According to ωB97M-V//ωB97X-D3(BJ), gaseous CuCp(thf) (name: (cyclopentadienyl)(tetrahydrofuran)copper) (remark: the ion is at best metastable) has a Cu 4s share of the extra electron's orbital in the fragmented anion of 82 %, a C 2p share of the extra electron's orbital in the fragmented anion of 6 %, a share of the extra electron's orbital in the fragmented anion that lies outside the free atoms' occupied shells of 8 % and a root-mean-square radius of the extra electron's orbital in the fragmented anion of 2.2 Å. According to ωB97M-V//ωB97X-D3(BJ), gaseous Cu(CO) (name: carbonylcopper) (remark: a ground state's spin is unsure) has a Cu 4s share of the extra electron's orbital in the fragmented anion of 97 % and a root-mean-square radius of the extra electron's orbital in the fragmented anion of 2.2 Å.